- SrCl6F2 [P-1]: r2SCAN+rVV10 electron effective mass m* 0.52 m0
- CaPb2Sn3Te6 [C2/m]: r2SCAN+rVV10 Vzz(Ca) -0.23 ×10²¹ V/m², Ca-site field-gradient asymmetry parameter 0.17, unsigned quadrupole coupling constant (QCC) of Ca 0.228 MHz, maximum calcium nuclear quadrupole resonance (NQR) frequency 0.049 MHz, Vzz(Pb) 1.90 ×10²¹ V/m², Pb-site field-gradient asymmetry parameter 0.90